{"compound": "CdPb3SSe3", "space_group": "Imm2", "method": "r²SCAN+rVV10", "lowest optical phonon at the zone centre (negative if imaginary) [cm⁻¹]": 27.16}